Computed values

S–Cd pair (neutral atoms, isolated), ΔE = E$_{pair}$ − ΣE_atom, lowest electronic state identified | scalar-relativistic PBE0 (remark: not checked against measurements) | E$_{int}$ at R = 2 Å -0.521 eV | E$_{int}$ at R = 2.2 Å -1.079 eV
Sb–Os pair (neutral atoms, isolated), ΔE = E$_{pair}$ − ΣE_atom, lowest electronic state identified | scalar-relativistic r2SCAN (remark: not checked against measurements; lacks spin-orbit coupling, which matters here) | E$_{int}$ at R = 1.1 Å 195.7 eV | E$_{int}$ at R = 1.2 Å 126.7 eV | E$_{int}$ at R = 1.3 Å 82.43 eV | E$_{int}$ at R = 1.4 Å 52.86 eV | E$_{int}$ at R = 1.5 Å 33.71 eV | E$_{int}$ at R = 1.6 Å 20.56 eV
H–Ga pair (neutral atoms, isolated), ΔE = E$_{pair}$ − ΣE_atom, lowest electronic state identified | scalar-relativistic Hartree-Fock (remark: not checked against measurements) | E$_{int}$ at R = 0.05 Å 6095.2 eV | E$_{int}$ at R = 0.07 Å 3831.1 eV | E$_{int}$ at R = 0.1 Å 2254.2 eV | E$_{int}$ at R = 0.125 Å 1580.8 eV | E$_{int}$ at R = 0.15 Å 1160.0 eV | E$_{int}$ at R = 0.2 Å 672.5 eV
Ni–Re pair (neutral atoms, isolated), ΔE = E$_{pair}$ − ΣE_atom, lowest electronic state identified | scalar-relativistic LDA (remark: not checked against measurements) | E$_{int}$ at R = 0.8 Å 401.1 eV | E$_{int}$ at R = 0.9 Å 231.1 eV
Fe–Zr pair (neutral atoms, isolated), ΔE = E$_{pair}$ − ΣE_atom, lowest electronic state identified | scalar-relativistic MP2 (remark: not checked against measurements) | E$_{int}$ at R = 0.8 Å 287.1 eV | E$_{int}$ at R = 0.9 Å 160.3 eV | E$_{int}$ at R = 1 Å 90.13 eV | E$_{int}$ at R = 1.1 Å 49.05 eV | E$_{int}$ at R = 1.4 Å -0.561 eV
Rb–Rh pair (neutral atoms, isolated), ΔE = E$_{pair}$ − ΣE_atom, lowest electronic state identified | scalar-relativistic PBE0 (remark: not checked against measurements) | E$_{int}$ at R = 0.7 Å 815.4 eV | E$_{int}$ at R = 0.8 Å 502.0 eV | E$_{int}$ at R = 0.9 Å 306.8 eV | E$_{int}$ at R = 1 Å 187.2 eV | E$_{int}$ at R = 1.1 Å 115.5 eV | E$_{int}$ at R = 1.2 Å 71.95 eV
Li–Bi pair (neutral atoms, isolated), ΔE = E$_{pair}$ − ΣE_atom, lowest electronic state identified | scalar-relativistic r2SCAN (remark: not checked against measurements; lacks spin-orbit coupling, which matters here) | E$_{int}$ at R = 0.7 Å 163.5 eV | E$_{int}$ at R = 0.8 Å 103.3 eV | E$_{int}$ at R = 0.9 Å 66.28 eV | E$_{int}$ at R = 1 Å 43.39 eV | E$_{int}$ at R = 1.1 Å 29.03 eV | E$_{int}$ at R = 1.2 Å 19.82 eV
an isolated pair of neutral Zn and Xe atoms, lowest electronic state found, relative to the separate atoms | scalar-relativistic ωB97M-V (remark: not checked against measurements) | E$_{int}$ at R = 0.3 Å 9710.7 eV | E$_{int}$ at R = 0.35 Å 6543.7 eV | E$_{int}$ at R = 0.4 Å 4610.1 eV | E$_{int}$ at R = 0.45 Å 3251.4 eV | E$_{int}$ at R = 0.5 Å 2330.6 eV | E$_{int}$ at R = 0.6 Å 1294.2 eV
Cu–Kr pair (neutral atoms, isolated), ΔE = E$_{pair}$ − ΣE_atom, lowest electronic state identified | scalar-relativistic Hartree-Fock (remark: not checked against measurements) | E$_{int}$ at R = 0.25 Å 10613.0 eV | E$_{int}$ at R = 0.3 Å 6971.6 eV | E$_{int}$ at R = 0.35 Å 4608.1 eV | E$_{int}$ at R = 0.4 Å 3187.3 eV | E$_{int}$ at R = 0.45 Å 2297.1 eV | E$_{int}$ at R = 0.5 Å 1676.1 eV
Ni–Mo pair (neutral atoms, isolated), ΔE = E$_{pair}$ − ΣE_atom, lowest electronic state identified | scalar-relativistic Hartree-Fock (remark: not checked against measurements) | E$_{int}$ at R = 0.25 Å 11877.8 eV | E$_{int}$ at R = 0.3 Å 7610.8 eV | E$_{int}$ at R = 0.35 Å 5106.4 eV | E$_{int}$ at R = 0.4 Å 3553.4 eV | E$_{int}$ at R = 0.45 Å 2528.0 eV | E$_{int}$ at R = 0.5 Å 1850.5 eV
Mg–Sr pair (neutral atoms, isolated), ΔE = E$_{pair}$ − ΣE_atom, lowest electronic state identified | scalar-relativistic r2SCAN (remark: not checked against measurements) | E$_{int}$ at R = 1.1 Å 69.81 eV | E$_{int}$ at R = 1.2 Å 49.82 eV | E$_{int}$ at R = 1.3 Å 35.31 eV | E$_{int}$ at R = 1.4 Å 25.17 eV | E$_{int}$ at R = 1.5 Å 18.18 eV | E$_{int}$ at R = 1.6 Å 13.37 eV
Al–Cd pair (neutral atoms, isolated), ΔE = E$_{pair}$ − ΣE_atom, lowest electronic state identified | scalar-relativistic MP2 (remark: not checked against measurements) | E$_{int}$ at R = 0.5 Å 1181.0 eV | E$_{int}$ at R = 0.6 Å 677.8 eV | E$_{int}$ at R = 0.7 Å 417.2 eV | E$_{int}$ at R = 0.8 Å 268.2 eV | E$_{int}$ at R = 0.9 Å 168.4 eV | E$_{int}$ at R = 1 Å 105.0 eV
Mo–Tc pair (neutral atoms, isolated), ΔE = E$_{pair}$ − ΣE_atom, lowest electronic state identified | scalar-relativistic CCSD(T) (remark: not checked against measurements) | E$_{int}$ at R = 0.45 Å 3624.3 eV | E$_{int}$ at R = 0.5 Å 2616.8 eV | E$_{int}$ at R = 0.6 Å 1478.9 eV | E$_{int}$ at R = 0.7 Å 880.9 eV | E$_{int}$ at R = 0.9 Å 304.2 eV | E$_{int}$ at R = 1 Å 177.8 eV
an isolated pair of neutral Cu and Mo atoms, lowest electronic state found, relative to the separate atoms | scalar-relativistic PBE0 (remark: not checked against measurements) | E$_{int}$ at R = 0.7 Å 558.4 eV | E$_{int}$ at R = 0.8 Å 319.7 eV | E$_{int}$ at R = 0.9 Å 191.9 eV | E$_{int}$ at R = 1 Å 118.6 eV | E$_{int}$ at R = 1.1 Å 74.30 eV | E$_{int}$ at R = 1.2 Å 46.89 eV
Sc–Re pair (neutral atoms, isolated), ΔE = E$_{pair}$ − ΣE_atom, lowest electronic state identified | scalar-relativistic LDA (remark: not checked against measurements) | E$_{int}$ at R = 0.3 Å 8875.1 eV | E$_{int}$ at R = 0.35 Å 5925.4 eV | E$_{int}$ at R = 0.4 Å 4056.7 eV | E$_{int}$ at R = 0.45 Å 2835.5 eV | E$_{int}$ at R = 0.5 Å 2031.8 eV | E$_{int}$ at R = 0.6 Å 1112.7 eV
Li–V pair (neutral atoms, isolated), ΔE = E$_{pair}$ − ΣE_atom, lowest electronic state identified | scalar-relativistic Hartree-Fock (remark: not checked against measurements) | E$_{int}$ at R = 0.07 Å 8786.6 eV | E$_{int}$ at R = 0.1 Å 5203.9 eV | E$_{int}$ at R = 0.125 Å 3673.2 eV | E$_{int}$ at R = 0.15 Å 2728.4 eV | E$_{int}$ at R = 0.2 Å 1644.9 eV | E$_{int}$ at R = 0.25 Å 1052.8 eV
He–Sb pair (neutral atoms, isolated), ΔE = E$_{pair}$ − ΣE_atom, lowest electronic state identified | scalar-relativistic MP2 (remark: not checked against measurements) | E$_{int}$ at R = 0.35 Å 615.4 eV | E$_{int}$ at R = 0.4 Å 437.1 eV | E$_{int}$ at R = 0.45 Å 320.0 eV | E$_{int}$ at R = 0.5 Å 241.0 eV | E$_{int}$ at R = 0.6 Å 145.6 eV | E$_{int}$ at R = 0.7 Å 91.65 eV
He–Xe pair (neutral atoms, isolated), ΔE = E$_{pair}$ − ΣE_atom, lowest electronic state identified | scalar-relativistic PBE0 (remark: the same calculation in r2SCAN missed its lab check on noble gases' repulsion below 80 eV) | E$_{int}$ at R = 0.8 Å 69.85 eV | E$_{int}$ at R = 0.9 Å 46.97 eV | E$_{int}$ at R = 1 Å 32.93 eV | E$_{int}$ at R = 1.1 Å 23.93 eV | E$_{int}$ at R = 1.2 Å 17.76 eV | E$_{int}$ at R = 1.3 Å 13.30 eV
Sc–Hg pair (neutral atoms, isolated), ΔE = E$_{pair}$ − ΣE_atom, lowest electronic state identified | scalar-relativistic Hartree-Fock (remark: not checked against measurements) | E$_{int}$ at R = 0.7 Å 735.2 eV | E$_{int}$ at R = 0.8 Å 437.8 eV | E$_{int}$ at R = 0.9 Å 271.8 eV | E$_{int}$ at R = 1 Å 174.9 eV | E$_{int}$ at R = 1.1 Å 115.5 eV | E$_{int}$ at R = 1.2 Å 77.87 eV
an isolated pair of neutral H and Xe atoms, lowest electronic state found, relative to the separate atoms | scalar-relativistic PBE0 (remark: not checked against measurements) | E$_{int}$ at R = 1.2 Å 7.258 eV | E$_{int}$ at R = 1.3 Å 5.077 eV | E$_{int}$ at R = 1.4 Å 3.612 eV | E$_{int}$ at R = 1.5 Å 2.609 eV | E$_{int}$ at R = 1.6 Å 1.907 eV | E$_{int}$ at R = 1.8 Å 1.047 eV
Ne–Hf pair (neutral atoms, isolated), ΔE = E$_{pair}$ − ΣE_atom, lowest electronic state identified | scalar-relativistic Hartree-Fock (remark: not checked against measurements; lacks spin-orbit coupling, which matters here) | E$_{int}$ at R = 0.8 Å 192.4 eV | E$_{int}$ at R = 0.9 Å 119.8 eV | E$_{int}$ at R = 1 Å 77.50 eV | E$_{int}$ at R = 1.1 Å 51.05 eV | E$_{int}$ at R = 1.2 Å 33.69 eV | E$_{int}$ at R = 1.3 Å 22.18 eV
Na–Co pair (neutral atoms, isolated), ΔE = E$_{pair}$ − ΣE_atom, lowest electronic state identified | scalar-relativistic Hartree-Fock (remark: not checked against measurements) | E$_{int}$ at R = 1 Å 54.21 eV | E$_{int}$ at R = 1.1 Å 35.24 eV | E$_{int}$ at R = 1.2 Å 23.08 eV | E$_{int}$ at R = 1.3 Å 15.59 eV | E$_{int}$ at R = 1.4 Å 10.99 eV | E$_{int}$ at R = 1.5 Å 8.105 eV
B–V pair (neutral atoms, isolated), ΔE = E$_{pair}$ − ΣE_atom, lowest electronic state identified | scalar-relativistic r2SCAN (remark: not checked against measurements) | E$_{int}$ at R = 0.35 Å 733.3 eV | E$_{int}$ at R = 0.4 Å 525.2 eV | E$_{int}$ at R = 0.45 Å 388.9 eV | E$_{int}$ at R = 0.5 Å 293.9 eV
Ru–I pair (neutral atoms, isolated), ΔE = E$_{pair}$ − ΣE_atom, lowest electronic state identified | scalar-relativistic MP2 (remark: not checked against measurements) | E$_{int}$ at R = 2.4 Å -2.896 eV